Relaxed structures from a DFT study of the aqueous cleavage of the In-N bond of In(OH)2(H2O)-NH2 (a cluster model of InN) by HF; 3 further explicit waters

They can include metastable forms and fragments. Learned potentials proposed many of the starting structures.

The products' complex (1 F, 13 H, 1 In, 1 N and 6 O atoms, singlet), relaxed in B3LYP-D4 in a continuum of water:
22
pbc="F F F"
O -2.325 -0.497 -1.78
In -0.639 0.553 -1.154
O 0.779 -1.168 -1.493
O 0.836 1.635 -0.116
N 1.831 -2.019 0.758
F -0.211 1.421 -3.013
O -1.238 -0.312 0.936
O -2.041 2.346 -0.577
O 0.909 0.597 2.274
H -2.436 -0.37 -2.734
H 1.73 -1.273 1.453
H 0.99 1.085 1.392
H 1.2 -1.538 -0.608
H 2.825 -2.248 0.699
H 1.359 -2.844 1.135
H -1.636 2.95 0.067
H -0.522 -0.08 1.588
H -1.294 -1.281 0.932
H -2.881 2.067 -0.176
H 1.667 1.613 -0.612
H 0.334 -1.918 -1.918
H 0.766 1.279 2.946
